Calculated properties

According to r²SCAN, Pb2(CO3)Br2 (space group P4/mbm) has a mean electron effective mass of 0.54 electron masses. According to r²SCAN, NaCaBiO3 (space group C2/c, no. 15) has a mean electron effective mass of 0.92 electron masses. According to r2SCAN+U+rVV10, CsCoScCl6 (space group C2, no. 5) has a mean electron effective mass of 24.00 electron masses. At the r2SCAN+rVV10 level, C18H14N4O2S (space group P-1, no. 2) shows a mean electron effective mass of 12.00 electron masses. At the r2SCAN+rVV10 level, C14H6F8Si (space group C2/c, no. 15) shows a mean electron effective mass of 2.90 electron masses. According to r2SCAN+rVV10, KAgMgBr4 (space group P2_1/m, no. 11) has a mean electron effective mass of 0.36 electron masses. According to r2SCAN+U, Mg2NiSbO6 (space group P2_1/m, no. 11) has a mean electron effective mass of 1.30 electron masses. At the r2SCAN+rVV10 level, RbSrBr3 (space group R-3, no. 148) shows a mean electron effective mass of 0.40 electron masses. At the r²SCAN level, CaBeCl4 (space group I4_1/amd, no. 141) shows a mean electron effective mass of 3.00 electron masses. According to r²SCAN, ordered Ba0.8Sr0.2F2 (space group I4/m, no. 87) has a mean electron effective mass of 0.53 electron masses. At the r2SCAN+rVV10 level, Pb4HgBr8 (space group C2/m, no. 12) shows a mean electron effective mass of 0.69 electron masses. At the r²SCAN level, KY(TeO3)2 (space group Pnma, no. 62) shows a mean electron effective mass of 1.70 electron masses. At the r²SCAN level, SrFe2OS2 (space group Pmmn, no. 59) shows a mean electron effective mass of 6.20 electron masses. At the r2SCAN+rVV10 level, C9H15CoNO7P2 (space group Cc, no. 9) shows a mean electron effective mass of 38.00 electron masses. According to r2SCAN+U, Ca6Co5O15 (space group C2, no. 5) has a mean electron effective mass of 32.00 electron masses. At the r²SCAN level, MgSnTeO6 (space group P-31c, no. 163) shows a mean electron effective mass of 0.35 electron masses. At the r2SCAN+rVV10 level, CsTl2InCl6 (space group R-3, no. 148) shows a mean electron effective mass of 3.60 electron masses. At the r2SCAN+rVV10 level, C11H15N5O6 (space group P2_1, no. 4) shows a mean electron effective mass of 13.00 electron masses. According to r²SCAN, Na8As2S (space group C2/m, no. 12) has a mean electron effective mass of 0.15 electron masses. According to r2SCAN+rVV10, Sr2AuP (space group R-3m, no. 166) has a mean electron effective mass of 0.28 electron masses. At the r²SCAN level, LaHO (space group P4/nmm) shows a mean electron effective mass of 0.69 electron masses. At the r²SCAN level, Sr2CdZnO2Se2 (space group P3m1, no. 156) shows a mean electron effective mass of 0.23 electron masses. According to r²SCAN, Sr2ScGaO5 (space group Cmc2_1, no. 36) has a mean electron effective mass of 0.45 electron masses. According to r2SCAN+U+rVV10, Cs3ZnMn2Cl9 (space group R3m) has a mean electron effective mass of 0.79 electron masses. According to r²SCAN, AcBiCd2O6 (space group R3, no. 146) has a mean electron effective mass of 0.30 electron masses. At the r2SCAN+rVV10 level, C7H9Br4NTi (space group Aea2) shows a mean electron effective mass of 28.00 electron masses. At the r2SCAN+rVV10 level, BSe (space group R3m) shows a mean electron effective mass of 0.37 electron masses. At the r2SCAN+U level, Ag3Cr(PO4)2 (space group C2/m) shows a mean electron effective mass of 0.63 electron masses. According to r2SCAN+rVV10, RbPbBr3 (space group Pnma, no. 62) has a mean electron effective mass of 0.64 electron masses. According to r2SCAN+rVV10, Mg2Al2Se4S (space group P-3m1) has a mean electron effective mass of 0.33 electron masses. At the r²SCAN level, Ca3Hf2ZrN6 (space group C2/m) shows a mean electron effective mass of 0.31 electron masses. At the r2SCAN+rVV10 level, BaLa2Se4 (space group Pnma, no. 62) shows a mean electron effective mass of 0.65 electron masses.